Computed values

- Mn segregated at the Σ5 (210)[001] symmetric tilt grain boundary in bcc Mo, one solute atom per 0.89 nm²: DFT-PBEsol (remark: only its sign in r2SCAN was checked against measurements; the fracture surfaces are metastable) Rice-Wang change in the work of separation per solute atom (negative if embrittling) (solute at its most stable site on either fracture surface) -0.07 eV
- Mg-doped Σ9 (221)[1-10] symmetric tilt grain boundary of fcc Cu, one solute atom per 0.77 nm²: RPBE (remark: only its sign in r2SCAN was checked against measurements) Rice-Wang change in the work of separation per solute atom (negative if embrittling) (solute at its most stable site on either fracture surface) -0.16 eV